Computed values

Task: estimate the r²SCAN+U result for P2-type NaCoO₂ (temperature: 300).
Answer: free path beyond which half of the heat is carried at 300 K by the Boltzmann equation in r2SCAN+U 44.7 nm